| crystal | space group | system | method | result |
|---|---|---|---|---|
| Mo2TaW2 | R-3m | - | DFT-PBEsol | density of states within about 0.4 eV of the Fermi level 0.473 states/eV per atom |
| rock-salt SeY | Fm-3m | S on the Se site (S_{Se}), 1 in 27 | vdW-DF3-opt2 | density of states within about 0.4 eV of the Fermi level 0.475 states/eV per atom |
| AsGa3In3N5 | Cm | - | DFT (LDA) | density of states within about 0.4 eV of the Fermi level 0.085 states/eV per atom |
| CdIr15V16 | I4/mmm | - | r2SCAN+SOC | density of states within about 0.4 eV of the Fermi level 0.907 states/eV per atom |
| LaP2Rh2 | P3221 | neutral H at an interstitial site (H_{i}), 30-atom cell | DFT-HSE06 | density of states within about 0.4 eV of the Fermi level 0.356 states/eV per atom |
| BSe2Ta2 | - | Te on the Se site (Te_{Se}) in a sheet, 1 in 14 | r2SCAN+D3(BJ)-ATM | density of states within about 0.4 eV of the Fermi level 0.319 states/eV per atom |
| MoN4W3 | Pmn21 | neutral B at an interstitial site (B_{i}), 32-atom cell | MS-B86bl | density of states within about 0.4 eV of the Fermi level 0.403 states/eV per atom |
| gamma′-AlNi3 | Pm-3m | Mg on the Ni site (Mg_{Ni}), 1 in 24 | DFT-HSE06 | density of states within about 0.4 eV of the Fermi level 0.282 states/eV per atom; spin polarisation near the Fermi level -12.21 %; net spin moment of the cell 7.851 μB; largest spin moment on one atom 0.689 μB |
| HfPd5Zn | P4/mmm | neutral Zn-on-Hf antisite, 28-atom cell | DFT-HSE06 | density of states within about 0.4 eV of the Fermi level 0.312 states/eV per atom |
| Pd4Sn7Sr3 | P-1 | - | r2SCAN+SOC | density of states within about 0.4 eV of the Fermi level 0.422 states/eV per atom |
| GeSiTi2V2 | P4mm | - | DFT (LDA) | density of states within about 0.4 eV of the Fermi level 0.602 states/eV per atom |
| Al5CoSc | P4/mmm | neutral Al vacancy (V_{Al}) (12-fold site), 28-atom cell | DFT (LDA) | density of states within about 0.4 eV of the Fermi level 0.387 states/eV per atom |